Calculated properties

1. LaAuZn<sub>2</sub>Ge [I4mm]: rMS-RPBEl N(E) within ~0.4 eV of E<sub>F</sub> 0.376 states/eV per atom
2. Ti<sub>3</sub>RhPt<sub>2</sub> [P4/mmm]: r2SCAN lattice constant a 2.841 Å, c-axis lattice parameter 11.22 Å, crystallographic density D<sub>x</sub> 11.67 g/cc, mean NN distance 2.729 Å, average bond length from Rh to its 12 closest atoms 2.733 Å
3. Bi2Ir [#12], (001) slab, thickness t = 11.7 Å: vdW-DF-C09 N(E) within ~0.2 eV of E<sub>F</sub> 0.533 states/eV per atom
4. SmTl [Pm-3m], (110) surface, 11.0 Å film: PBEsol vacuum work function 3.06 eV
5. Sc<sub>3</sub>Pt<sub>2</sub> [P-3m1], (10-10) facet, 15.7 Å film: LDA (remark: doubtful: it includes the strain energy of another functional's geometry) surface energy σ 1.95 J/m2
6. ordered BaSe<sub>0.6</sub>S<sub>0.2</sub>Te<sub>0.2</sub> [Cm]: r2SCAN (remark: doubtful) electron effective mass 0.42 m_0
7. Ti<sub>11</sub>PdIr<sub>4</sub> [Immm], close pair: PBEsol N(E) within ~0.4 eV of E<sub>F</sub> 1.208 states/eV per atom, E(pair) − E(isolated defects) 0.834 eV
8. FeAs<sub>2</sub>O [Pmc2<sub>1</sub>]: GW (G₀W₀@r2SCAN) (remark: doubtful) calculated HOMO-LUMO gap 0.468 eV
9. YCu<sub>2</sub>Ga<sub>2</sub> [P4/nmm], (100) facet, 4.0 Å film: PBEsol surface energy σ 1.41 J/m2
10. La2Pt3IrSn4 [C222], neutral Sn vacancy (site 1 of 3), 30-atom cell, from the pure elements: vdW-DF-cx (remark: doubtful: it includes the strain energy of another functional's geometry) ΔE<sub>f</sub> 2.27 eV
11. Zr<sub>5</sub>TiZn<sub>6</sub> [Cmmm], neutral antisite Ti on the Zn sublattice (Ti<sub>Zn</sub>) (next to 1 Ti, 6 Zn and 7 Zr), 36-atom cell, from the pure elements: r2SCAN+rVV10 ΔE<sub>f</sub> 1.30 eV
12. Zn<sub>3</sub>BN<sub>3</sub> [P4/mmm]: MACE-MPA-0 (machine-learned potential) cell volume per atom 10.9 Å³ per atom